DFT results

## BaIn₂P₂ (P6₃/mmc)
r²SCAN results
net moment: 0.00 μB/atom

## Ga₂O₆Sr₃ (C2/m)
r²SCAN results
net moment: 0.00 μB/atom

## As₅Ca₂Rb (Cmc2₁)
r2SCAN+rVV10 results
net moment: 0.00 μB/atom

## Co₂Mn₃O₈ (Pmn2₁)
r²SCAN results
net moment: 0.23 μB/atom

## ordered Ba₂.₅Ca₀.₅Ir₂O₉ (P1)
r²SCAN results
net moment: 0.00 μB/atom

## Tb2Pt6Al (C2/m)
r2SCAN+rVV10 results
remark: 4f moments left out
net moment: 0.00 μB/atom

## L12 Fe₃Ni
r²SCAN results
net moment: 2.29 μB/atom

## ordered Zr₁₃.₅Ti₀.₅Te₁₃ (P-6m2)
r²SCAN results
remark: the magnetic order is undecided
net moment: 0.00 μB/atom

## LaCu3Si2 (C2/m)
r²SCAN results
net moment: 0.00 μB/atom

## Co₂InY₆ (Immm)
r²SCAN results
net moment: 0.04 μB/atom

## naldrettite (Pd₂Sb)
GGA-PBEsol results
net moment: 0.00 μB/atom

## Mg₃MoO₆ (R-3)
r2SCAN+rVV10 results
net moment: 0.00 μB/atom